Computed values

DFT (r2SCAN) gives a threefold-coordinated Ga atom with one dangling bond and three N neighbours, near the interface between SiO2 and the polar faces of GaN (0.7 Å into the GaN from interface 1, the Ga face, (0001), of GaN against SiO2, total charge 0, reaction: Ga-H + HF → Ga-F + H2) (remark: one path at one site in one model; an end point may not be fully relaxed; not checked against measurements) a reaction energy from separated reactants to separated products of -0.80 eV.
DFT (r2SCAN) gives a near-interface Si dangling bond with one Ge and two Si back-bonds at SiO2-covered Si0.5Ge0.5(001) strained to Si (0.8 Å into the Si0.5Ge0.5 from interface 2, total charge 0, reaction: Si• + H2 → Si-H + H) (remark: one path at one site in one model; the same calculation in HSE06 missed its lab check) a reaction energy from separated reactants to separated products of 1.27 eV.